Simulation summary

HSE06 run on scandium hafnium germanide ScHfGe₄ [#38], (110) surface plane, film thickness 8.0 Å finished: work function = 4.22 eV
r²SCAN run on gold copper germanide Au₃Cu₂Ge [#123], (110) surface plane, film thickness 8.8 Å finished: surface energy = 0.89 J/m2
LDA run on In₆NP₄As [#156], tin substitutional on indium (site 2 of 6), 1 in every 18 substituted (remark: doubtful: it includes the strain energy of another functional's geometry) finished: substitution energy = 0.68 eV
PET-OMat-S (machine-learned potential) run on V2CuGa [P21/m] (remark: without LO-TO splitting) finished: top optical phonon = 296 cm-1
PET-OMAD-S+D3(BJ) (machine-learned potential) run on In₂CS [#115] finished: volume = 20.0 Å³/atom
MACE-MPA-0 (machine-learned potential) run on (0001)-oriented intermetallic Ta₂MoCo₉ surface [#164], film thickness 18.6 Å finished: surface energy = 2.56 J/m2
PBEsol run on Co4PtNi [P6/mmm], (11-20) surface, 4.0 Å film finished: work function = 4.99 eV
HSE06 run on (010)-oriented intermetallic PdAu₆In₂ surface [#12], film thickness 6.2 Å finished: work function = 4.65 eV
optB88-vdW run on ScHf5C6 [C2/m], (010) surface, 9.8 Å film finished: work function = 3.62 eV
BEEF-vdW run on NbRhNi4 [F-43m], Fe substituting for Rh, 1 in 4 (remark: doubtful) finished: substitution energy = 0.61 eV
PBEsol run on intermetallic Sr₃Pd₇Al₂ [#12], neutral palladium-on-aluminum antisite defect, supercell size: 36 atoms, reference: pure elements finished: defect formation energy = 1.49 eV
PET-OMat-S (machine-learned potential) run on MAX-phase Zr₂InN, silicon substitutional on indium, 1 in every 8 substituted finished: substitution energy = 0.13 eV